## Ge3Si in P21/m
HSE06 results
theoretical E_g: 0.58 eV

## Cr5W2 intermetallic in I4/mmm, on the lattice of Nb5W2
PBEsol results
theoretical E_g: 0.00 eV